monoclinic AuB3O6 (space group C2, no. 5) | PBE (remark: without LO-TO splitting) | highest zone-center phonon frequency 1470 cm-1
omega-phase Ti | r2SCAN (remark: without LO-TO splitting) | highest zone-center phonon frequency 235 cm-1
trigonal HfSSe (space group P3m1, no. 156) | PBE+D3(BJ) (remark: without LO-TO splitting) | highest zone-center phonon frequency 302 cm-1
BiP (space group R3m) | PET-OMAD-S (machine-learned potential) (remark: without LO-TO splitting) | highest zone-center phonon frequency 209 cm-1